formula, system, method, remark, result
reaction IrO(MeCp)* → Ir(MeCp)* + O* on Ir(100), -, RPBE//rev-vdW-DF2, "this method puts whole depositions too far uphill; an adsorbate's ring lies on the surface, and has nearly left its metal", reaction energy with each species adsorbed separately -0.85 eV
the reaction HfCp2(NH)* + H* → HfCp(NH)* + CpH* on Hf/N-terminated HfN(100), -, optB88-vdW//rev-vdW-DF2, "this method puts whole depositions too far uphill; an adsorbate's ring lies on the surface, and has nearly left its metal", reaction energy with each species adsorbed separately 0.36 eV
the reaction CH3OH* → CH3O* + H* on Ru(0001) precovered with 5.9 Cl per nm², 1.02 nm² cell, RPBE//rev-vdW-DF2, not checked against measurements, reaction energy with each species adsorbed separately 0.27 eV
CH3C(ads) → CH2C(ads) + H(ads) on CoSi2(110) with mixed Co/Si termination, -, optB88-vdW//rev-vdW-DF2, not checked against measurements, reaction energy with each species adsorbed separately 0.48 eV
a-Al3O3N, "reaction Al-O + NH3 → Al-NH2 + H-O of one molecule with one Al-O bond, one representative 1.77 Å bond, attacked Al coordinated by 3 O and 1 N, leaving O by 3 Al at 112° and 114° to that bond", r2SCAN on r2SCAN+rVV10 geometries, the same calculation in r2SCAN+rVV10 missed its lab check on reaction energies; a learned potential made the glass; other bonds change too; the search is unsure in glasses with a metal; the attacked bond doesn't fully break, "ΔE_rxn (vs. free molecule + empty glass, negative = favourable) 2.46 eV"
"dissociation of adsorbed CH4 into adsorbed CH3 and H on the Cl-covered, Si-terminated NbSi2(10-12) surface (3.9 Cl nm⁻²)", lateral cell area: 1.53 nm², r2SCAN+rVV10//rev-vdW-DF2, not checked against measurements, reaction energy with each species adsorbed separately -0.17 eV
reaction H2* + Br* → HBr* + H* on Al-terminated D023-ZrAl3(110), -, optB88-vdW//rev-vdW-DF2, not checked against measurements, reaction energy with each species adsorbed separately 1.45 eV
*CH2OH → *HCHO + *H over Rh(100), -, RPBE//rev-vdW-DF2, not checked against measurements, reaction energy with each species adsorbed separately -0.26 eV
splitting of adsorbed SiF2CH3 into adsorbed SiFCH3 and one fluorine adatom on the silicon-terminated (210) face of HfSi (axis lengths b < c < a), -, rev-vdW-DF2, not checked against measurements, reaction energy with each species adsorbed separately -0.17 eV
reaction Ru(acac)2(CO)2* → Ru(acac)2(CO)* + CO* on Al/Ru-terminated RuAl(110), acac: acetylacetonate, rev-vdW-DF2, this method puts whole depositions too far uphill, reaction energy with each species adsorbed separately -1.42 eV
a-Ga2O3, "reaction Ga-O + H2 → Ga-H + H-O of one molecule with one Ga-O bond, one bond selected for low TS and product energies, r = 1.78 Å, CN(attacked Ga) = 4 O, CN(leaving O) = 2 Ga, angle at the leaving atom 140°", PBE0-D3(BJ) on r2SCAN+rVV10 geometries, the same calculation in r2SCAN+rVV10 missed its lab check on reaction energies; a learned potential made the glass; other bonds change too; the search is unsure in glasses with a metal; reducing the cations instead may be far more favourable; the attacked bond doesn't fully break, "ΔE_rxn (vs. free molecule + empty glass, negative = favourable) -0.69 eV"
the reaction CHNH* → CNH* + H* on Pt(111), -, optB88-vdW//rev-vdW-DF2, not checked against measurements, reaction energy with each species adsorbed separately 0.13 eV
SiFI(ads) → SiF(ads) + I(ads) on Ti5Si3(0001) with mixed Si/Ti termination, -, rev-vdW-DF2, not checked against measurements; the program warned about an electronic state, reaction energy with each species adsorbed separately -0.90 eV
Si(111):H (1 H per top Si), "etch step (*Si)Ge(OH)3 + H(g) → *Si• + GeH(OH)3(g) (H• breaking the last Ge-Si back bond, from the Ge side), 1.15 nm² slab model", HSE06-D3(BJ)//r2SCAN+rVV10 with a CCSD(T) cluster correction, not checked against measurements, ΔE_rxn with reactants and products at infinite separation -0.63 eV; reaction energy before product desorption (relative to isolated reactants) -0.96 eV; E_des of the gaseous product 0.33 eV
α-cristobalite SiO2(101) with 4.9 single Si-OH groups per nm², "reaction O-VO(OiPr)2* → O-VHO(OiPr)* + Me2C=O (β-hydride elimination; following O-H* + VO(OiPr)3 → O-VO(OiPr)2* + iPrOH; the grafted V is bonded to one O of the surface), lateral cell area of 1.63 nm²", HSE06-D3(BJ)//r2SCAN+rVV10, not checked against measurements, "ΔE_rxn (separated products) 2.47 eV; reaction energy to separated products at the most favorable site found 2.33 eV; reaction energy to the adsorbed products, before desorption 1.68 eV; desorption energy of the volatile product 0.79 eV"
reaction Cu(CH3CH(CH2)CH3)* + H* → Cu* + CH3CH(CH3)CH3* on Al/Cu-terminated θ-CuAl2(101), -, rev-vdW-DF2, this method puts whole depositions too far uphill; a bond is so stretched that an adsorbate may be little more than its pieces, reaction energy with each species adsorbed separately -0.48 eV
reaction Al(acac)Cl2* → Al(acac)Cl* + Cl* on Al-terminated NiAl(100), acac: acetylacetonate, rev-vdW-DF2, this method puts whole depositions too far uphill; an adsorbate has partly split, reaction energy with each species adsorbed separately -0.20 eV
"Ge(001)-(2×1):H surface, apart from the reacting sites", "reaction PH2* + H* → PH* + H2(g) (elimination from an adsorbed fragment; the group's H leaves with the other site's H) at neighbouring atoms of two dimers in one row (Ge-PH2 and Ge-H), lateral cell area of 2.56 nm²", rev-vdW-DF2//r2SCAN+rVV10, not checked against measurements, reaction energy to separated products at the most favorable site found 1.05 eV
conversion of surface-bound HCOOH to surface-bound HCOO and one H adatom on Mo(321) with acac preadsorbed at an areal density of 1.8 nm⁻², "1.67 nm² cell, acac: acetylacetonate", RPBE//rev-vdW-DF2, not checked against measurements; the layer has a lower arrangement that the search missed, reaction energy with each species adsorbed separately -0.79 eV
chlorine loss from adsorbed SiHCl3 (SiHCl3* → SiHCl2* + Cl*) on the Si-terminated C54-TiSi2(111) slab carrying 1.7 preadsorbed C6H6/nm², lateral cell area: 1.82 nm², optB88-vdW//rev-vdW-DF2, not checked against measurements; an adsorbed state may be short-lived, reaction energy with each species adsorbed separately -0.64 eV
"InN(0001)-2x2 (N adatoms, otherwise H-covered)", "reaction CH3* + H* → CH4(g) (recombinative desorption) at an adatom and the nearest rest atom (N-CH3 and In-H), lateral cell area of 1.30 nm²", HSE06-D3(BJ)//r2SCAN+rVV10, not checked against measurements, "reaction energy to the adsorbed products, before desorption 1.44 eV"
hydroxylated monoclinic HfO2(-111) with 2.3×10¹⁴ cm⁻² terminal and 2.3×10¹⁴ cm⁻² bridging OH groups, "reaction O-H* + O-Zr(C5H5)(NMe2)2* → (O)2Zr(C5H5)(NMe2)* + HNMe2 (later ligand exchange; following O-H* + ZrCp(NMe2)3 → O-Zr(C5H5)(NMe2)2* + HNMe2; the grafted Zr is bonded to two O of the surface), lateral cell area of 1.31 nm²", rev-vdW-DF2//r2SCAN+rVV10, not checked against measurements, "ΔE_rxn (separated products) 1.20 eV; reaction energy to separated products at the most favorable site found 0.77 eV; reaction energy to the adsorbed products, before desorption 0.70 eV; desorption energy of the volatile product 0.50 eV"
the reaction CH3CC* → CH2CC* + H* on Si-terminated Mo5Si3(110), -, r2SCAN+rVV10//rev-vdW-DF2, not checked against measurements, reaction energy with each species adsorbed separately 0.33 eV
a-Zn2SiO4, "reaction Zn-O + HCl → Zn-Cl + H-O of one molecule with one Zn-O bond, mean from a sample of 3 typical bonds", rev-vdW-DF2 on r2SCAN+rVV10 geometries, the same calculation in r2SCAN+rVV10 missed its lab check on reaction energies; a learned potential made the glass; the search is unsure in glasses with a metal; many such bonds gave no path; at some sites the attacked bond doesn't fully break; at some sites it includes a lasting rearrangement of the glass, "ΔE_rxn (vs. free molecule + empty glass, negative = favourable) 0.60 eV"